Calculated properties

dehydrated a-SiO2 (strained, exposed Si sites, 1.4 free OH nm⁻²), O atom (bonded to H and S; donating an H bond to O) of intact adsorbed MeSO3H, θ = 0.69 nm⁻² by HSE06 ΔSCF on r2SCAN+rVV10 geometries (remark: not checked against measurements; one small patch, and a learned potential made the glass; the surface is metastable, as it has a lower form; at best metastable, as a reacted form is lower) → core-level O 1s binding-energy shift (relative to O bonded to H and S in gaseous MeSO3H) 0.11 eV